{"compound": "InNa2CsCl6", "space_group": "No. 146", "method": "PET-OMAD-S (machine-learned potential)", "min. optical phonon freq. at Γ (imag. as negative) [1/cm]": 58.60}